Calculated properties

The reaction Ru(tmm)(CO)3 → Ru(tmm)(CO)2* + CO (Ru(tmm)(CO)3 = tricarbonyl(trimethylenemethane)ruthenium) on unpassivated a-HfO₂ slab without adsorbates (1.19 nm² supercell) was studied in HSE06-D3(BJ)//r2SCAN+rVV10 (remark: not checked against measurements; one patch of a glass that a learned potential made), where its E(adsorbed products) − E(separated reactants) equals -0.63 eV, its reaction energy including product desorption, relative to the separated reactants equals -0.32 eV and its product desorption energy equals 0.31 eV. Within r2SCAN+rVV10, the reaction [C4H9S]* + ZnEt2 → Et* + [C4H9S]ZnEt (ZnEt2 = diethylzinc) at a full inhibitor layer of butanethiol (bound by BuSH → C4H9S* + ½ H2; 5.6 per nm²), less one molecule per cell, on clean (100)-oriented TiN surface (1.78 nm² supercell) (remark: the reference layer relaxed to a lower form) is found to have a Bader charge of the reacting Ti atom at the transition state of 1.93 e, a Bader charge of the reacting S atom at the transition state of -0.59 e, a Bader charge of the reacting Zn atom at the transition state of 0.85 e and a Bader charge of the reacting C atom at the transition state of -0.50 e. Within transition-state theory on rev-vdW-DF2//r2SCAN+rVV10, the reaction MoCl5 → MoCl4* + Cl* at a full inhibitor layer of aniline (bound by aniline → C6H6N* + ½ H2; 3.9 per nm²) on bare (100) face of copper (1.01 nm² surface unit cell, gas-phase pressure of 10 Pa) (remark: not checked against measurements; from a constrained structure, not a true saddle; the inhibitors move aside, over an unknown barrier; the top may be a constrained point on the way into the layer; with estimated vibrations) is found to have a log k_b (base 10, backward reaction, s⁻¹) at 400 °C of 0.2. Within r2SCAN+rVV10, triisobutylaluminium adsorbed on amorphous Si₃N₄ with 4.3 NH₂ and 4.3 NH per 100 Å² of surface (2.33 nm² supercell) (remark: not checked against measurements; one patch of a glass that a learned potential made; the slab has a lower form) is found to have an energy change on adsorption of the intact molecule (negative if bound) of -1.98 eV. Within transition-state theory on rev-vdW-DF2//r2SCAN+rVV10, HfCl4 adsorbed on a full inhibitor layer of imidazole (bound by imidazole → C3H3N2* + ½ H2; 4.4 per nm²) on bare (0001) face of ruthenium (1.57 nm² surface unit cell, gas-phase pressure of 10 Pa) (remark: not checked against measurements; with estimated vibrations) is found to have a log10 θ_mol,eq (fractional, non-reactive) at 250 °C of -0.5. The reaction MoH2(PhEt)* + H2 → MoH2(H2)* + PhEt on Si(100)-(2×1), with one H on each dimer atom, carrying the product of Mo(PhEt)2 → Mo(PhEt)* + PhEt (with further changes of bonds) (1.18 nm² supercell) was studied in r2SCAN+rVV10 (remark: not checked against measurements; a lower path may exist; the precursor's own reaction is doubtful; the products lie above the transition state), where its barrier height measured from the adsorbed state equals 1.75 eV and its energy of the transition state with respect to the separated reactants equals 1.68 eV. Bis(N,N'-diisopropylacetamidinato)cobalt adsorbed on a full inhibitor layer of (dimethylamino)trimethylsilane (bound by SiMe3(NMe2) + H* → SiC3H9* + C2H7N; 2.8 per nm²), less one molecule per cell, on amorphous SiO2 with 4.1 OH per nm² (1.45 nm² cell) was studied in rev-vdW-DF2//r2SCAN+rVV10 (remark: not checked against measurements; one patch of a glass that a learned potential made; the slab has a lower form), where its energy change on adsorption of the intact molecule (negative if bound) equals -0.75 eV. Within transition-state theory on r2SCAN+rVV10, MoO2Cl2 adsorbed on a full inhibitor layer of butanethiol (bound by BuSH → C4H9S* + ½ H2; 6.1 per nm²) on bare W(110) (1.48 nm² cell, gas at 10 Pa) (remark: not checked against measurements; it binds more strongly between the inhibitors; rates may be too high at low temperature; the adsorbed precursor is ionized, so this holds only at about one per cell; with estimated vibrations) is found to have a log10 θ_mol,eq (fractional, non-reactive) at 400 °C of -7.8. Within transition-state theory on r2SCAN+rVV10, H2 adsorbed on hydroxylated monoclinic ZrO2(-111), with 4.5 bridging OH per nm², carrying the product of Ru(acac)2(CO)2 → Ru(acac)(CO)2* + acac* (1.33 nm² surface unit cell, gas-phase pressure of 10 Pa) (remark: not checked against measurements; the precursor's own reaction is doubtful) is found to have a log10 θ_mol,eq (fractional, non-reactive) at 250 °C of -7.6. An inhibitor layer of (dimethylamino)dimethyl(3,3,3-trifluoropropyl)silane (bound by SiMe2(C2H4CF3)(NMe2) → SiC7H15NF3* + ½ H2) on bare Mo(110) (1.54 nm² cell) was studied in optB88-vdW//r2SCAN+rVV10 (remark: r2SCAN+rVV10 missed its lab check on layers' densities and losses), where its reaction energy per molecule for raising the grafting density from 0 to 0.7 nm⁻² equals -1.52 eV. The reaction Ru(tmm)(CO)3 → Ru(tmm)(CO)2* + CO (Ru(tmm)(CO)3 = tricarbonyl(trimethylenemethane)ruthenium) at a full inhibitor layer of butylphosphonic acid (bound by BuPO3H2 + OH* → PC4H10O3* + H2O; 4.7 per nm²), less one molecule per cell, on a-Ta₂O₅ with a surface OH coverage of 4.7 per nm² (1.27 nm² supercell) was studied in HSE06-D3(BJ)//r2SCAN+rVV10 (remark: not checked against measurements; a surface atom is drawn up, over an unknown barrier; one patch of a glass that a learned potential made; the reference layer relaxed to a lower form; the slab has a lower form), where its reaction energy including product desorption, relative to the separated reactants equals 2.52 eV. Within transition-state theory on optB88-vdW//r2SCAN+rVV10, tetrakis(dimethylamido)hafnium adsorbed on a full inhibitor layer of (dimethylamino)trimethylsilane (bound by SiMe3(NMe2) + H* → SiC3H9* + C2H7N; 2.3 per nm²) on hydroxylated rutile SnO2(110), with 4.7 terminal OH and 4.7 bridging OH per nm² (1.29 nm² cell) (remark: not checked against measurements; sensitive to the slab's thickness; with estimated vibrations) is found to have a log10[k_des,mol (s⁻¹)] at 150 °C of 10.4 and a log10[k_des,mol (s⁻¹)] at 250 °C of 12.1. The reaction O-[C3H9Si]* + Ru(EtCp)2 → O-Ru(EtCp)* + [C3H9Si]EtCp (Ru(EtCp)2 = bis(ethylcyclopentadienyl)ruthenium) at a full inhibitor layer of (dimethylamino)trimethylsilane (bound by SiMe3(NMe2) + H* → SiC3H9* + C2H7N; 2.8 per nm²), less one molecule per cell, on hydroxylated w-ZnO(0001) with 5.6 bridging OH nm⁻² (1.44 nm² surface unit cell, gas-phase pressure of 10 Pa) was studied in transition-state theory on optB88-vdW//r2SCAN+rVV10 (remark: not checked against measurements; from a constrained structure, not a true saddle; the final products' energy is unknown; the polar slab has an unscreened field; with estimated vibrations), where its log10 of the net rate per site in s⁻¹ at 150 °C, ignoring competing reactions equals -45.4, its log10 of the net rate per site in s⁻¹ at 250 °C, ignoring competing reactions equals -37.0 and its log10 of the net rate per site in s⁻¹ at 350 °C, ignoring competing reactions equals -31.2. The reaction O-H* + HfCp(NMe2)3 → O-Hf(C5H5)(NMe2)2* + HNMe2 (HfCp(NMe2)3 = (cyclopentadienyl)tris(dimethylamido)hafnium) on OH-functionalized 4H-SiC(0001) with one group on each top-layer Si atom (0.98 nm² surface unit cell, gas-phase pressure of 10 Pa) was studied in transition-state theory on ωB97M-V//r2SCAN+rVV10 (remark: r2SCAN+rVV10 missed its lab check on sticking probabilities; a higher saddle may lie on the way; on the hexagonally stacked one of this polytype's two terraces), where its Arrhenius E_a of the reaction from the adsorbed state at 250 °C equals 0.21 eV, its log10 of the first-order rate constant for reaction of the adsorbed species, in s⁻¹, at 250 °C equals 9.5 and its base-10 logarithm of the reactive sticking coefficient, 250 °C equals -2.3.